formula  symmetry  system  method  remark  result
gaseous ZrMeCl  -  name: chloro(methyl)zirconium  r2SCAN-D4//ωB97X-D3(BJ)  not checked against measurements  E(neutral) − E(anion) at the anion's equilibrium geometry 0.98 eV
N at the Σ9 (221)[1-10] symmetric tilt grain boundary in fcc Rh  -  interstitial, 4.62 solute atoms per nm²  r2SCAN + Landauer transport  this method missed its lab check on pure metals' clean boundaries; may not be converged  solute-induced increase in specific grain boundary resistance 0.141 fΩ m²; specific resistance 0.546 fΩ m²; average probability of electron reflection 55.2 %; Landauer–Büttiker conductance per unit area 1.012 ×10¹⁵ S/m²
wurtzite zinc monoxide  P63mc, no. 186  N substitutional on O, charge state -1  DFT (r2SCAN)  -  4-atom average of the Zn net atomic charge (Bader) at 1.9 Å from the defect center 1.20 e; Zn Bader charge (one atom, 3.2 Å from the defect center) 1.27 e; 3-atom average of the O net atomic charge (Bader) at 3.2 Å from the defect center -1.28 e; 7-atom average of the O net atomic charge (Bader) at 3.3 Å from the defect center -1.27 e
the reaction CH3CH2CH2* → CH3CHCH2* + H* on Si-terminated C54-TiSi2(111)  -  -  harmonic transition-state theory on RPBE//rev-vdW-DF2  -  log10 of the rate constant of the forward reaction in s⁻¹ at 200 °C 0.4; log10 of the rate constant of the forward reaction in s⁻¹ at 300 °C 2.6; log10 of the rate constant of the forward reaction in s⁻¹ at 400 °C 4.2; log₁₀(k_−1/s⁻¹), reverse step, per site with θ = 1 for each reacting adsorbate, T = 300 °C 8.7